Computed values

amorphous In-Ga oxide (In:Ga = 1:5), O atom (bonded to 3 Ga; 3.23 Å from the defect) at an O vacancy holding one H (charge +1; as H on metal; the missing O was bonded to 1 In and 2 Ga; nearest metals Ga at 1.9 Å, Ga at 2.1 Å, In at 2.2 Å, Ga at 3.6 Å and Ga at 3.6 Å) / r²SCAN (remark: not checked against measurements; a learned potential made the glass; without the cell's charged background, about 0.2 eV higher per unit of positive charge; with the core hole its sign may differ) / initial-state O 1s binding-energy shift (relative to its element's mean in the defect-free film): 0.58 eV / initial-state O 1s binding-energy shift (relative to the same atom without the defect): 0.17 eV
aqueous [Ce(P2O7)(H2O)6]⁻, square antiprismatic, doublet, ligand bound by 2 phosphoryl O; ligand, in any protonation state: pyrophosphate / ωB97M-V/SMD//B3LYP-D4 with no outer waters / HOMO energy: -8.425 eV / LUMO energy (may be a diffuse state): 0.409 eV / continuum solvation energy: -870.0 kJ/mol / dipole moment (about the center of mass): 49.94 D
fluorinated m-ZrO2(-111) with 18.0 F/nm², ligand transfer F* + AlCl2(CH3) → Cl* + AlFCl(CH3), which hands Cl to a top Zr atom (originally bonded to 5 F and 3 O), 1.33 nm² supercell / rev-vdW-DF2//r2SCAN+rVV10 (remark: r2SCAN+rVV10 missed its lab check on barriers; a higher saddle may lie on the way; the barrier may be largely the molecule's release from another site; the starting site has a lower form; the surface is metastable, as it has a lower form) / activation barrier (from the adsorbed state): 0.46 eV / transition-state energy (relative to the separated reactants): -0.68 eV / reverse barrier (from the adsorbed products): 0.44 eV
zinc-blende GaAs in F-43m, interstitial Mo, net spin 2 μB at charge +2 and 1 μB at charge +1 / HSE06 (remark: from an extrapolated curve; such barriers missed their lab check, and real ones can be far lower) / classical capture barrier from the configuration-coordinate curves (electron capture at charge +2): 1.02 eV / classical capture barrier from the configuration-coordinate curves (hole capture at charge +1): 0.08 eV
reaction Ir(C2H4)2(acac)* → Ir(C2H4)(acac)* + C2H4* on Ir(211) precovered with 7.7 NH per nm², 1.82 nm² cell, acac: acetylacetonate / RPBE//rev-vdW-DF2 (remark: the barrier may be far too high, as the path may not begin at the reactant's lowest pose; any barrier to entering the layer is left out) / energy of the transition state relative to the gas-phase reactant: 1.16 eV
4H-silicon carbide, silicon-site mercury (Hg_Si), 4H polytype, charge +1, spin 3/2, on the hexagonal site of Si, about C3v symmetry, nucleus: Si with 4 C at 1.86 to 1.89 Å, 1.86 Å from the atom with the most spin, mean of 6 alike / HSE06 (remark: the isotropic part lacks core polarization) / principal ²⁹Si hyperfine value (smallest in size): 6.76 MHz / principal ²⁹Si hyperfine value (middle in size): 7.72 MHz / principal ²⁹Si hyperfine value (largest in size): 7.89 MHz
bare W(110) surface, surface W atom (bonded to 10 W, and to B of the adsorbate; level with the adsorbate-free surface's top heavy atom) beside the adsorbed product of the step B2H6 → H* + B2H5* (B2H6 dissociates at its B-H bond), surface concentration Γ = 0.88 nm⁻² / PBEsol ΔSCF on r2SCAN+rVV10 geometries (remark: its lab check passed, but had no case like this; the product may have lower forms) / core-level W 4f7/2 binding energy (from the Fermi level, calibrated to one measured line): 31.15 eV / core-level W 4f7/2 binding-energy shift (relative to the substrate's own line): -0.24 eV
gas-phase electron-impact dissociative ionization SnCl3(OSiH3) + e⁻ → SiH3O⁺ (rearranged) + SnCl3 + 2e⁻ / CCSD(T)//ωB97X-D3(BJ) (remark: not checked against measurements) / thermochemical threshold energy at 0 K: 10.13 eV